Calculated properties

When a neutral antimony-site vacancy in Rb₄Au₂SbBi (space group No. 38) (32-atom supercell) is calculated with B1WC (remark: doubtful), the computed widest gap near the Fermi level is 0.409 eV, the computed gap between filled and empty levels is 0.409 eV and the net spin moment of the cell is 1 μB. When the (100) surface of FePtPdNi (space group I-4m2) (3.8 Å film) is calculated with DFT (PBEsol), the surface energy is 2.24 J/m². When a neutral barium-site vacancy in BaRh₂P₂ (space group No. 139) (25-atom supercell) is calculated with DFT (r2SCAN), the density of states within about 0.4 eV of the Fermi level is 0.596 states/eV per atom. We ran hybrid DFT (HSE06) on a (101̄1) slab of Au₂Sn₃ (space group No. 167) (11.7 Å thick layer) and found that its work function is 4.45 eV. When a (0 0 1) slab of Ru₃Rh₂CoAl₆ (space group No. 71) (18.8 Å thick layer) is calculated with DFT (r2SCAN), the surface energy is 2.38 J/m². We ran DFT (PBEsol) on Fe2PdPtTe8 (space group C2/m) and found that its density is 8.614 g/cm³, its mean distance to the nearest neighbour is 2.556 Å, its lattice constant a is 10.62 Å, its lattice constant b is 7.684 Å, its lattice constant c is 8.532 Å and its β of the conventional cell is 127.5 °. We ran DFT (r2SCAN) on the (100) surface of LaIrGe2Si (space group I4mm) (8.8 Å film) and found that its work function is 4.21 eV. We ran DFT (r2SCAN) on a (1 1 1) slab of vacancy-ordered double perovskite Cs₂HfBr₆ (space group No. 225) (6.2 Å thick layer) and found that its computed smallest direct gap is 3.881 eV. When a (0 1 0) slab of Na₂PtS₂ (space group No. 71) (16.5 Å thick layer) is calculated with HISS+SOC, the computed band gap is 1.45 eV. We ran hybrid DFT (HSE06) on a calcium dopant on an ytterbium site in YbPdCu₄ (space group No. 216) (1 in every 4 substituted) and found that its density of states within about 0.4 eV of the Fermi level is 0.264 states/eV per atom. We ran hybrid DFT (HSE06) on Al₂SeS₂ (space group No. 9) and found that its volume is 23.2 Å³ per atom. We ran PBEsol+SOC on a (0 1 0) slab of URuB₄ (space group No. 65) (9.3 Å thick layer) (remark: doubtful: it includes the strain energy of another functional's geometry) and found that its surface energy is 3.15 J/m². When CoNiAs (space group No. 216) is calculated with PET-OMat-S (machine-learned potential), the volume is 13.2 Å³ per atom. We ran MACE-MPA-0 (machine-learned potential) on Hf2Fe2Ir4Co3NiGa4 (space group Fmm2) and found that its bulk modulus is 204 GPa. When a (0 1 0) slab of Sc₃P₂ (space group No. 62) (7.5 Å thick layer) is calculated with SevenNet-0 (machine-learned potential), the surface energy is 1.26 J/m². We ran hybrid DFT (HSE06) on a neutral yttrium-site vacancy (next to 4 Cu and 8 Si) in YCuSi (space group No. 47) (24-atom simulation cell, with respect to the elemental phases) (remark: doubtful: it includes the strain energy of another functional's geometry) and found that its formation energy is 4.64 eV. When a scandium dopant on a calcium site in CaCu₃Se₃ (space group No. 148) (1 in every 4 substituted) is calculated with DFT (PBEsol), the density of states within about 0.4 eV of the Fermi level is 0.521 states/eV per atom. We ran DFT (PBEsol) on a neutral palladium-site vacancy in CdPd₃O₄ (space group No. 223) (32-atom simulation cell, with respect to the elemental phases) and found that its formation energy is 1.06 eV. When a neutral aluminum-on-antimony antisite defect (site 4 of 4) in ordered In₀.₈₇₅Al₀.₁₂₅Sb (space group No. 38) (32-atom supercell) is calculated with DFT (r2SCAN), the mean outward shift of the defect site's first shell of neighbours is -0.127 Å and the largest shift of a host atom is 0.167 Å. When a (112̄0) slab of Ru₃RhCo₃ (space group No. 160) (3.9 Å thick layer) is calculated with DFT (r2SCAN) (remark: doubtful), the work function is 4.22 eV. We ran BEEF-vdW on a palladium dopant on a cobalt site in HfCoSi (space group No. 62) (1 in every 8 substituted) and found that its substitution energy is 0.12 eV. When the (11-20) surface of Ta2BP (space group P63/mmc) (8.3 Å film) is calculated with vdW-DF2, the computed band gap is 0.00 eV. We ran hybrid DFT (HSE06) on a neutral Sr vacancy (site 2 of 2) in Sr8AsP5 (space group I-4) (28-atom cell, from the pure elements) (remark: doubtful: it includes the strain energy of another functional's geometry) and found that its formation energy is 4.40 eV. When a niobium dopant on a titanium site in ZrTiSe₃Te (space group No. 156) (1 in every 4 substituted) is calculated with r2SCAN+D3(BJ), the substitution energy is 1.17 eV. When a neutral gallium-site vacancy (site 3 of 4) in Ga₄Al₂N₅P (space group No. 8) (36-atom supercell) is calculated with r2SCAN0, the computed gap between filled and empty levels is 0.000 eV. We ran r2SCAN+SOC on Y2IrSi2 (space group P4/mbm) and found that its volume is 18.9 Å³ per atom. When MnCu₃Al₄ (space group No. 123) is calculated with SevenNet-l3i5 (machine-learned potential) (remark: without LO-TO splitting), the highest zone-center phonon frequency is 295 cm⁻¹. When BaSrCd₂Sb₂Br₂ (space group No. 10) is calculated with PET-MAD-S 1.6 (machine-learned potential), the bulk modulus is 24 GPa. When Ga substituting for Si in Sr2AgGeSi2 (space group Fmmm) (1 in 8) is calculated with hybrid DFT (HSE06), the density of states within about 0.4 eV of the Fermi level is 0.191 states/eV per atom. When a (112̄0) slab of ordered ScTe₀.₅S₀.₅ (space group No. 194) (5.7 Å thick layer) is calculated with DFT (r2SCAN), the mean distance to the nearest neighbour is 2.563 Å, the distance between the film's outermost nuclei is 4.591 Å and the shortest distance between two atoms is 2.429 Å. We ran DFT (PBEsol) on a (0 1 0) slab of Sc₃NiCu₂ (space group No. 65) (6.7 Å thick layer) and found that its density of states within about 0.2 eV of the Fermi level is 0.858 states/eV per atom. We ran DFT (PBEsol) on ZrRhSn (space group No. 190) and found that its density of states within about 0.4 eV of the Fermi level is 0.415 states/eV per atom.